DFT results

r2SCAN+rVV10 run on amorphous SiO2 surface with an OH density of 4.1 nm⁻², triethylaluminium adsorbed, 1.45 nm² supercell (remark: one patch of a glass that a learned potential made; the slab has a lower form) finished: change in the cell's dipole moment on adsorption (positive if its positive end points outward) = -0.03 e Å, adsorption-energy ZPE correction = 0.07 eV, entropy change upon adsorption within the harmonic approximation, T = 250 °C, p = 1 bar = -223 J/(mol K)
r2SCAN+rVV10 run on amorphous Al2O3 with 7.2 OH per nm², BCl3 adsorbed, 1.11 nm² cell (remark: includes a surface proton's move; one patch of a glass that a learned potential made; the slab has a lower form) finished: change in the cell's dipole moment on adsorption (positive if its positive end points outward) = -0.51 e Å, adsorption-energy ZPE correction = 0.09 eV, entropy change upon adsorption within the harmonic approximation, T = 250 °C, p = 1 bar = -174 J/(mol K)